a-InGaZnO4 obtained at a quenching rate of 270 K ps⁻¹, O atom (neighbours Ga at 1.84 Å (which has 4 O), In at 2.15 Å (6 O), In at 2.18 Å (4 O); 3.61 Å from the defect) at an O vacancy holding one H (charge -1; as H on metal; the missing O was bonded to 2 In and 1 Ga; nearest metals In at 1.8 Å, Ga at 2.1 Å, In at 2.4 Å, In at 3.5 Å and Ga at 3.5 Å) / LAK on r2SCAN geometries (remark: such values missed their lab check; a learned potential made the glass; it may ionize in a larger cell; metals trap two of the electrons, and in HSE06 such forms are almost never as stable as charge +1) / ¹⁷O quadrupole coupling C_Q (eQV_zz/h): 5.58 MHz / quadrupolar asymmetry parameter ηQ: 0.27